Compound, Symmetry, Theory, Remark, Electron effective mass [m₀]
ZnZrO3, R3c, r2SCAN, -, 0.51
Hf2SnZrSe8, P3m1, MS1, -, 0.48
Al₂MgSiO₆, No. 148, r2SCAN, -, 0.40
Ag₂CaS₂, No. 164, SCAN+rVV10, -, 0.20
Al₂NP, No. 31, rMS-RPBEl, -, 0.26
VScBa₂O₆, No. 225, MGGAC, -, 1.02
Bi₄SSeTe₄, No. 8, r2SCAN+D3(BJ), -, 0.18
AlGaInP₃, No. 36, r2SCAN, -, 0.23
AgLiBeGeS₄, No. 82, r2SCAN, -, 0.45
Mg₇Se₃Te₄, No. 160, PBEsol, -, 0.20
Ca3Mg2Cu2As4, P-3m1, HSE06, -, 0.39
BiBaAsB₂O₇, No. 146, PBEsol, -, 0.70
Cd₃MgS₂Se₂, No. 160, r2SCAN, -, 0.16
NaTlS, P4/nmm, vdW-DF2, -, 0.29
La₂MgO₄, No. 74, HSE06, -, 0.49
InGa2Al2P5, Imm2, PBEsol, -, 0.34
ZnCd3S2Te2, Fmm2, HLE16, -, 0.19
InMgRbCl₆, No. 149, r2SCAN, -, 0.82
Zn₃Cd₃S₂Se₄, No. 8, PBEsol+U, -, 0.10
BaAu2SiSe2Te2, C2, TASK, -, 0.51
Sb2OSeS, P1, r2SCAN, -, 0.28
LiKTe, No. 62, PBEsol, -, 0.23
SrBa₃O₈, No. 44, r2SCAN, -, 0.95
W4SeS3Te4, Pm, rVV10, doubtful, 0.67